{"compound": "K2Sb2SSe3", "space_group": "P1", "system": "at 4 GPa", "method": "HSE06", "remark": "doubtful", "CBM effective mass [m₀]": 0.29}
{"compound": "Lu3RuGa2Zn3", "space_group": "P-62m", "method": "r²SCAN", "bulk modulus [GPa]": 91}
{"compound": "calcium vanadium oxide (Ca2VO4)", "space_group": "I-42d", "system": "FM ordering", "method": "GGA-PBEsol", "net spin moment [μB/atom]": 0.14}
{"compound": "barium aluminum bromide (BaAlBr6)", "space_group": "Fm-3m", "system": "at 3 GPa", "method": "LDA", "theoretical energy band gap [eV]": 0.00}
{"compound": "K3TeO3F3", "space_group": "R3", "system": "under biaxial strain of -1.5% in the (0001) plane", "method": "r²SCAN", "CBM effective mass [m₀]": 0.76}
{"compound": "intermetallic Ag8Cu", "space_group": "P-3m1", "method": "SevenNet-l3i5 (machine-learned potential)", "lowest optical phonon frequency at Γ (imaginary shown as negative) [cm-1]": 22.12}
{"compound": "intermetallic HfSc2Pt2Ag3", "space_group": "Amm2", "system": "at 5 GPa", "method": "GGA-PBEsol", "density of states N(E) averaged over approximately E_F ± 0.2 eV [states/eV per atom]": 0.562}
{"compound": "intermetallic MoPt2Co", "space_group": "Cmcm", "method": "MACE-MPA-0 (machine-learned potential)", "remark": "without LO-TO splitting", "ω_max(Γ) [cm-1]": 197}
{"compound": "yttrium manganese gallium boride (Y2Mn2Ga2B)", "space_group": "C2/m", "method": "HSE06", "density of states N(E) averaged over approximately E_F ± 0.2 eV [states/eV per atom]": 0.356}
{"compound": "PbZn4S2Te3", "space_group": "Cm", "system": "using the CdZn4S2Te3 cell parameters", "method": "HSE06", "theoretical energy band gap [eV]": 2.02}
{"compound": "C4H9Cl2F3O3PTeSb", "space_group": "P21/c", "method": "HSE06+D3(BJ)", "bulk modulus [GPa]": 13}
{"compound": "intermetallic MgGa6Al", "space_group": "P4/mmm", "method": "PET-OMat-S (machine-learned potential)", "G_VRH [GPa]": 7.40, "Hill-averaged Young's modulus [GPa]": 21.08, "second-order elastic constant C11 [GPa]": 56.65, "second-order elastic constant C12 [GPa]": 43.39, "second-order elastic constant C13 [GPa]": 40.17, "second-order elastic constant C33 [GPa]": 59.60}
{"compound": "Mo2Co5Rh", "space_group": "Amm2", "system": "+3% biaxial strain in the (010) plane, other dimensions held", "method": "r²SCAN", "net spin moment [μB/atom]": 0.52}
{"compound": "Mn4PAs3", "space_group": "Pm", "system": "+3.6% uniaxial deformation along [001]", "method": "MACE-MPA-0 (machine-learned potential)", "E_strain [meV per atom]": 10.18, "longitudinal stress in uniaxial tension (+) or compression (−) [GPa]": 6.320}
{"compound": "CdGa4Sb4S", "space_group": "R3m", "system": "+1.6% uniaxial strain along [11-20]", "method": "WC", "E_strain [meV per atom]": 1.575, "longitudinal stress in uniaxial tension (+) or compression (−) [GPa]": 1.139}
{"compound": "Ca2LaTaO6", "space_group": "R-3", "method": "GGA-PBEsol", "remark": "without LO-TO splitting", "ω_max(Γ) [cm-1]": 754}